According to RPBE, a freestanding sheet of CdCaCl₄ (-1.5% uniaxial strain in its plane, at right angles to a shortest lattice vector) has a theoretical E_g (direct) of 4.085 eV.